Calculated properties

At the G0W0@r2SCAN, before the exciton level, CaGe(PO4)2 (C2/c) shows a calculated G0W0 band gap without excitonic effects of 7.94 eV.
According to G0W0@r2SCAN, before the exciton, HfK2S3 (#15) has a calculated G0W0 band gap without excitonic effects of 4.10 eV.
At the G0W0@r2SCAN, before the exciton level, ScAl(SH)2S2 (P1) shows a calculated G0W0 band gap without excitonic effects of 4.43 eV.
According to G0W0@r2SCAN, before the exciton, Ca2GeSiN4 (I-4) has a calculated G0W0 band gap without excitonic effects of 5.40 eV.